First-principles data

AlGa4BSb6 in P3m1
functional: r²SCAN0
remark: doubtful
calculated band gap: 0.32 eV

κ-AlCo3C in Pm-3m
functional: PBEsol
formation energy: -0.29 eV per atom

NiCo2Fe6Si3 in Imm2
functional: SevenNet-0 (machine-learned potential)
shear modulus (Hill average): 41.96 GPa
Young's modulus (Hill average): 117.4 GPa
highest zone-centre vibration of the computed cell: 345.6 cm⁻¹
energy of mixing from Fe2CoSi and Fe2NiSi in the F-43m structure: -4.293 meV/atom
Poisson's ratio (Hill average): 0.399
longitudinal speed of sound in a polycrystal: 5.785 km/s

NiO in R-3m
functional: PBEsol+DMFT
largest lasting moment of a d shell in the paramagnet: 1.878 μB
largest instantaneous moment of a d shell: 1.908 μB

CuBS2 in I-42d
functional: r²SCAN+D3(BJ)
volume: 13.9 Å³ per atom

TiB in I4_1/amd
functional: HISS
density of states within about 0.2 eV of the Fermi level: 0.302 states/eV per atom

TaCaGe in P4/nmm
functional: PET-OMAD-S (machine-learned potential)
bulk modulus: 72 GPa

orthorhombic perovskite ScLaO3, under uniaxial strain of +1.2% in the [010] direction
functional: PET-MAD-S 1.6 (machine-learned potential)
energy relative to the unstrained cell: 1.067 meV/atom
uniaxial stress, positive in tension: 2.180 GPa

BiBaBO4 in C2/m
functional: PBEsol
static dielectric constant: 20.5

TaInO4 in F-43m
functional: r2SCAN
calculated band gap: 4.80 eV

stannite SnMnCu2Se4, -1% (001) biaxial strain
functional: HSE06
largest spin moment on one atom: 4.536 μB
energy relative to the unstrained cell: 1.008 meV/atom
mean in-plane stress, positive in tension: -0.670 GPa

fluorite-type CoSi2 in Fm-3m
functional: HSE06
lowest optical phonon at the zone centre (negative if imaginary): 340.7 cm⁻¹

ZnCa3O4 in Cmmm, under uniaxial strain of -1.6% in the [001] direction
functional: MACE-MPA-0 (machine-learned potential)
energy relative to the unstrained cell: 1.458 meV/atom
uniaxial stress, positive in tension: -2.311 GPa

BiIn2Se in R-3m, with the lattice vectors of In2BiTe
functional: PET-OMat-S (machine-learned potential)
lowest optical phonon at the zone centre (negative if imaginary): 41.30 cm⁻¹

AlInTe3 in P2_1/m, sheared by +3.6% between the [010] and [001] axes
functional: rVV10
remark: without LO-TO splitting
highest zone-center phonon: 370 cm⁻¹

HgCdMgSe3 in Cm
functional: r2SCAN
remark: without LO-TO splitting
highest zone-center phonon: 278 cm⁻¹